Simulation summary

Compound, Space group, System, Method, Mean NN distance [angstrom], Slab thickness between the outermost nuclei [angstrom], Shortest interatomic contact [angstrom]
(100)-oriented InTl₄Br₅ surface, No. 87, 20.7 Å film, HSE06, 3.209, 19.96, 3.052